Simulation summary

At the r2SCAN meta-GGA level, Si3Ge (space group P-4m2) in which Sn replaces 0.694% of the Si atoms (2.5×10²⁰ cm⁻³) (ordered alloy, periodic array of neutral dopants, site beside 2 Si and 2 Ge, at the undoped r2SCAN lattice, site symmetry mm2, no spin-orbit coupling) (remark: not checked against measurements; another form is close in energy, and other methods may prefer it) shows an energy of the conduction valley at 0.33 of the way from Γ to Z relative to the band edge (undoped host) of 0.189 eV and a change on doping in the energy of the conduction valley at 0.33 of the way from Γ to Z relative to the band edge of -0.001 eV.